First-principles data

Zn(acac)2 adsorbed on α-cristobalite SiO2(101) with 4.9 single silanols per nm², coverage 0.61 per nm², intact / HSE06-D3//r2SCAN+rVV10 (remark: the same calculation in r2SCAN+rVV10 missed its lab check) / electronic adsorption energy ΔE<sub>ads</sub>, exothermic negative: -1.40 eV